Computed values

Calculations on RuCa4N4 in #2 with PBEsol (remark: without LO-TO splitting) yield a top optical phonon of 723 cm-1.
With rSCAN, we obtain for Hf2Y in #166 an energy of formation of 0.14 eV/atom.